First-principles data

1. bulk tetragonal (P42/nmc) ZrO2: PBEsol on r2SCAN+rVV10 geometries (remark: not checked against measurements) total energy relative to the bulk m-phase (P21/c) 78.7 meV per cation
2. bulk tetragonal (P42/nmc) HfO2: one-shot HSE06 on r2SCAN+rVV10 orbitals and geometries (remark: not checked against measurements) total energy relative to the bulk m-phase (P21/c) 155.5 meV per cation
3. bulk non-polar orthorhombic (Pbcn) Hf0.5Zr0.5O2: r2SCAN on r2SCAN+rVV10 geometries (remark: not checked against measurements) total energy relative to the bulk m-phase (P21/c) 107.5 meV per cation